We ran PBEsol on rescaled r²SCAN geometries on cleavage fracture on a (001) plane decorated with Ru_Mo substitutional defects in MoSi2 (I4/mmm) (C11b structure, 2.44 Ru per nm² or 1 per 4 primitive cells of the plane, charge-neutral cell, cleaved between atomic planes 1.33 Å apart, Si-terminated on both sides) (remark: not checked against measurements) and found that its segregation energy per Ru atom from the bulk to the relaxed fracture surface (negative for an embrittler) is -0.76 eV, its relative change in relaxed cleavage energy compared with the pristine crystal is -5.7 % and its Griffith work of fracture after relaxation (both fracture surfaces together) is 4.97 J m⁻².